Calculated properties

Formula	Functional	Remark	log10(k∞/s⁻¹) at 200 °C	log10(k∞/s⁻¹) at 300 °C	log10(k∞/s⁻¹) at 400 °C
gas-phase reaction SiH3(iPr) → SiH2 + C3H8	transition-state theory on r2SCAN-D4//PBE0-D3(BJ)	not checked against measurements	-15.5	-10.5	-6.9
the gas-phase reaction GeH3(OiPr) → GeH3(OH) + propene	transition-state theory on r2SCAN-D4//PBE0-D3(BJ)	not checked against measurements	-12.3	-7.7	-4.5
gas-phase reaction AlCl2(NEtMe) → AlHCl2 + MeN=CHMe	transition-state theory on CCSD(T)//PBE0-D3(BJ)	not checked against measurements; the saddle lies below the separated products	-3.8	-0.8	1.3
the gas-phase reaction GaH2(NEt2) → GaH + HNEt2	transition-state theory on ωB97M-V//PBE0-D3(BJ)	not checked against measurements	-14.2	-9.3	-5.9
the gas-phase reaction SEt2 → SHEt + C2H4	transition-state theory on r2SCAN-D4//PBE0-D3(BJ)	not checked against measurements	-14.0	-9.1	-5.6
gas-phase reaction Si(iBu)(OMe)3 → SiH(OMe)3 + Me2C=CH2	transition-state theory on CCSD(T)//PBE0-D3(BJ)	not checked against measurements	-22.0	-15.8	-11.5
gas-phase reaction TeH(OtBu) → Te + tBuOH	transition-state theory on PBE0-D3(BJ)	not checked against measurements; the products need a change of spin	-4.2	-1.2	1.0
the gas-phase reaction Ti(OMe)3(OtBu) → Ti(OH)(OMe)3 + Me2C=CH2	transition-state theory on r2SCAN-D4//PBE0-D3(BJ)	not checked against measurements	-9.4	-5.4	-2.5